1. TaTiCo6 (space group Pmm2), +1% biaxial strain in the (001) plane: DFT (r2SCAN) (remark: doubtful) N(E) within ~0.2 eV of E_F 0.777 states/eV per atom, degree of spin polarisation around E_F -48.44 %, largest atomic spin magnetic moment 1.624 μB, strain energy 2.563 meV per atom, mean biaxial stress (tension positive) 3.411 GPa
2. NaUO4 (space group R-3m), (0001) plane strained biaxially by +1.2%: DFT (r2SCAN) N(E) within ~0.2 eV of E_F 0.384 states/eV per atom, strain energy 3.454 meV per atom, mean biaxial stress (tension positive) 3.336 GPa
3. Ta4Mo (space group I4/m): DFT (r2SCAN) N(E) within ~0.2 eV of E_F 0.980 states/eV per atom
4. V3Cr3RhGa (space group R3), using the V3Mo3RhGa cell parameters: MS2 (remark: doubtful) N(E) within ~0.2 eV of E_F 0.695 states/eV per atom, degree of spin polarisation around E_F -24.66 %, largest atomic spin magnetic moment 2.230 μB